Calculations on the (11-1) surface of Cs16Hg7ZnI8Br24 (Cm) with DFT-r2SCAN yield a surface energy σ of 0.11 J/m^2. Calculations on the cubic Mn₃Co₈Si₅ (2 1 0) surface (Pm3̄m, #221) with DFT-r2SCAN yield a surface energy σ of 2.51 J/m^2.